Calculated properties

At the DD-r2SCAN level, a vacancy of Al in zinc-blende AlAs (F-43m) (net spin 2 μB at charge -1 and 1 μB at charge -2) (remark: the spin is unsure) shows a (2-/-) defect level above the top of the valence band of 1.17 eV and a (2-/-) defect level below the bottom of the conduction band of 1.18 eV. At the PBEsol level, the band of the Si-O stretch of OH bonded to Si (one mode per cell) at the reacting site after the step Hf-O-H* + Ti(OMe)4 → Hf-O-Ti(OMe)3* + MeOH (earlier: HfCl4 binds at O-H and loses Cl as HCl, then H2O replaces the grafted group's Cl with OH, releasing HCl (three times)) on low-cristobalite SiO2(101) (single-silanol coverage: 4.9 nm⁻²) (cell area 1.6 nm²) (remark: not checked against measurements; the product may have lower forms; rough, from few k-points) shows an integrated IR absorption intensity per cell, summed over both in-plane polarisations of 84 km/mol.